{"compound": "Nb3TaNd4O16", "space_group": "#3", "method": "DFT-r2SCAN", "r²SCAN fraction of the positive part of CTE(300 K) compensated by modes with γi < 0 [%]": 0.0}